Calculated properties

| compound | space group | case | functional | remark | result |
|---|---|---|---|---|---|
| Y2Zr2Se3S3 | Pm | - | DFT-LDA | doubtful | electronic density of states near the Fermi level (within about 0.2 eV) 0.287 states/eV per atom |
| CdAsI | P21/m | +1.5% biaxial strain in the (001) plane | HSE06+D3(BJ) | - | electronic density of states near the Fermi level (within about 0.2 eV) 0.132 states/eV per atom |
| RhSn2 | I4/mcm | +2% biaxial strain in (001), no Poisson relaxation | DFT (PBEsol) | - | electronic density of states near the Fermi level (within about 0.2 eV) 0.397 states/eV per atom; average in-plane stress (σ_xx + σ_yy)/2 (tensile > 0) 5.312 GPa |
| Ir7Pt | Fmm2 | - | DFT (PBEsol) | - | electronic density of states near the Fermi level (within about 0.2 eV) 1.240 states/eV per atom |
| Ba2FePtO6 | Fm-3m | - | r2SCAN meta-GGA | - | electronic density of states near the Fermi level (within about 0.2 eV) 0.338 states/eV per atom; DOS spin polarization near E_F -91.28 %; maximum spin magnetic moment on a single atom 3.958 Bohr magnetons |
| Mn2Co3Sn | Cmmm | - | r2SCAN meta-GGA | - | electronic density of states near the Fermi level (within about 0.2 eV) 0.659 states/eV per atom; DOS spin polarization near E_F 32.43 %; maximum spin magnetic moment on a single atom 3.327 Bohr magnetons |
| AgIn3Sb3 | I4mm | at 3 GPa | DFT (PBEsol) | - | electronic density of states near the Fermi level (within about 0.2 eV) 0.486 states/eV per atom |
| rock-salt HgSe | Fm-3m | at 1.5 GPa | rSCAN | - | electronic density of states near the Fermi level (within about 0.2 eV) 0.472 states/eV per atom; ⟨v_F⟩ 6.082 10⁵ m/s |
| Co5PtCu | I4mm | shear strain of +0.75% between the [110] and [001] directions | DFT (PBEsol) | - | electronic density of states near the Fermi level (within about 0.2 eV) 1.023 states/eV per atom; DOS spin polarization near E_F -65.78 %; maximum spin magnetic moment on a single atom 1.723 Bohr magnetons; total energy per atom referenced to zero strain 0.308 meV/atom; stress in shear 1.163 GPa |
| MnNbO3 | R-3c | ferromagnetic configuration | BEEF-vdW | - | electronic density of states near the Fermi level (within about 0.2 eV) 0.319 states/eV per atom; DOS spin polarization near E_F -84.73 %; maximum spin magnetic moment on a single atom 4.313 Bohr magnetons |
| IrAu7 | Fm-3m | - | r2SCAN meta-GGA | - | electronic density of states near the Fermi level (within about 0.2 eV) 0.533 states/eV per atom |
| VRhCoIr | Pmmm | biaxially strained by +0.8% in the (001) plane | DFT (PBEsol) | - | electronic density of states near the Fermi level (within about 0.2 eV) 0.645 states/eV per atom; ⟨v_F⟩ 3.999 10⁵ m/s; total energy per atom referenced to zero strain 2.600 meV/atom; average in-plane stress (σ_xx + σ_yy)/2 (tensile > 0) 4.074 GPa |
| HgCoS2 | P63/mmc | in the unit cell of AuCoS2 | r2SCAN meta-GGA | - | electronic density of states near the Fermi level (within about 0.2 eV) 0.485 states/eV per atom |
| B11 TiAu | P4/nmm | - | WC | - | electronic density of states near the Fermi level (within about 0.2 eV) 0.528 states/eV per atom; ⟨v_F⟩ 3.952 10⁵ m/s |
| FeCoPd6 | P4/mmm | - | HSE06 hybrid DFT | - | electronic density of states near the Fermi level (within about 0.2 eV) 0.457 states/eV per atom; DOS spin polarization near E_F -55.15 %; maximum spin magnetic moment on a single atom 3.813 Bohr magnetons |
| Pd2CuIn4 | C2/m | at 1 GPa | r2SCAN meta-GGA | - | electronic density of states near the Fermi level (within about 0.2 eV) 0.340 states/eV per atom |
| Fe4NiAl2 | R-3m | at 2 GPa | DFT (PBEsol) | - | electronic density of states near the Fermi level (within about 0.2 eV) 0.419 states/eV per atom; DOS spin polarization near E_F 25.15 %; maximum spin magnetic moment on a single atom 2.141 Bohr magnetons |
| CoTa | Pm-3m | - | DFT (PBEsol) | not the ground state | electronic density of states near the Fermi level (within about 0.2 eV) 1.231 states/eV per atom; ⟨v_F⟩ 2.527 10⁵ m/s; DOS spin polarization near E_F -8.20 %; maximum spin magnetic moment on a single atom 1.298 Bohr magnetons |
| KReBr6 | R-3 | - | DFT (PBEsol) | - | electronic density of states near the Fermi level (within about 0.2 eV) 0.530 states/eV per atom; DOS spin polarization near E_F 99.75 %; maximum spin magnetic moment on a single atom 1.446 Bohr magnetons |
| VZnCd2Pb3 | C2/m | - | HSE06 hybrid DFT | not the ground state | electronic density of states near the Fermi level (within about 0.2 eV) 0.395 states/eV per atom; DOS spin polarization near E_F -4.80 %; maximum spin magnetic moment on a single atom 2.970 Bohr magnetons |
| Zr4C2SbS | P-6m2 | - | DFT (PBEsol) | - | electronic density of states near the Fermi level (within about 0.2 eV) 0.329 states/eV per atom; Voigt–Reuss–Hill shear modulus 88.34 GPa; Hill-averaged Young's modulus 224.2 GPa; single-crystal elastic constant C11 247.2 GPa; single-crystal elastic constant C12 116.7 GPa; single-crystal elastic constant C13 112.5 GPa |
| Mn2Fe3Pd2Ni3 | P4/mmm | in the unit cell of Mn2Fe3Co2Ni3 | DFT (PBEsol) | - | electronic density of states near the Fermi level (within about 0.2 eV) 1.143 states/eV per atom; DOS spin polarization near E_F 21.73 %; maximum spin magnetic moment on a single atom 2.438 Bohr magnetons |
| La2CrCu3P4 | P-4m2 | - | TPSS | doubtful: the run may have ended in a false, metastable or unconverged electronic or spin state | electronic density of states near the Fermi level (within about 0.2 eV) 0.675 states/eV per atom; maximum spin magnetic moment on a single atom 0.061 Bohr magnetons |
| MoRu | P-3m1 | - | HSEsol | - | electronic density of states near the Fermi level (within about 0.2 eV) 0.768 states/eV per atom |
| Sn6Si3C | I-4m2 | at 2 GPa | DFT-LDA | doubtful | electronic density of states near the Fermi level (within about 0.2 eV) 0.190 states/eV per atom |
| Zr5C4O | Immm | - | OFR2 | - | electronic density of states near the Fermi level (within about 0.2 eV) 0.211 states/eV per atom |
| PtV2S6 | C2/m | at 3 GPa | r²SCAN+D3(BJ) | - | electronic density of states near the Fermi level (within about 0.2 eV) 0.167 states/eV per atom |
| MoCo3Si4 | R3 | biaxially strained by +0.5% in the (0001) plane | OFR2 | - | electronic density of states near the Fermi level (within about 0.2 eV) 0.743 states/eV per atom |
| Ti2NiPt | Pmm2 | at 2 GPa | HSE03+SOC | - | electronic density of states near the Fermi level (within about 0.2 eV) 0.739 states/eV per atom; ⟨v_F⟩ 3.208 10⁵ m/s |
| LaTi2BiO6 | I4mm | - | v2-sregTM | - | electronic density of states near the Fermi level (within about 0.2 eV) 0.440 states/eV per atom; DOS spin polarization near E_F 44.76 %; maximum spin magnetic moment on a single atom 0.443 Bohr magnetons |
| PdSn3 | Pmmn | biaxially strained by -0.5% in the (001) plane | r2SCAN meta-GGA | doubtful: the k-mesh, or the interpolation on it, may be too coarse | electronic density of states near the Fermi level (within about 0.2 eV) 0.447 states/eV per atom |
| CsRb2RhO4 | I-4m2 | - | DFT (PBEsol) | - | electronic density of states near the Fermi level (within about 0.2 eV) 0.501 states/eV per atom; DOS spin polarization near E_F 99.30 %; maximum spin magnetic moment on a single atom 0.900 Bohr magnetons |